Computed values

With r²SCAN+U, harmonic, we obtain for Al2VO4(PO4) (P2_12_12, no. 18) a r2SCAN+U frequency of the lowest zone-center optical mode (imaginary reported as negative) of -26 cm⁻¹, a max. phonon frequency at q = 0 (r2SCAN+U, without NAC) of 1186 cm⁻¹, a minimum phonon frequency over cell-doubling q-points calculated with r2SCAN+U (negative values indicate imaginary modes) of -22 cm⁻¹, an imaginary soft-mode frequency from r2SCAN with a Hubbard U correction (most negative value, 0 if none) of -26 cm⁻¹ and a highest r2SCAN+U phonon frequency of 1230 cm⁻¹.